Calculations on the (100) surface plane of Zr$_4$Zn$_2$S (space group C2/m, no. 12) (13.3 Å film) with HSE yield an E$_{vac}$ − E$_F$ of 3.68 eV. Calculations on the (001) surface plane of NaMoF$_6$ (space group Fm$\bar{3}$m, no. 225) (12.6 Å film) with r²SCAN+rVV10 (remark: doubtful: it includes the strain energy of another functional's geometry) yield an E$_{surf}$ of 0.05 J m⁻². With GGA-PBEsol, we obtain for the (001) surface plane of ScPdGa (space group Pnma, no. 62) (15.0 Å film) an E$_{vac}$ − E$_F$ of 4.55 eV. With GGA-PBEsol, we obtain for a chlorine-for-selenium substitution in Ta$_2$Se (space group P4/nmm, no. 129) (1 in 8) a density of electronic states g(E) within roughly 0.4 eV on either side of the Fermi level of 0.635 states/eV per atom.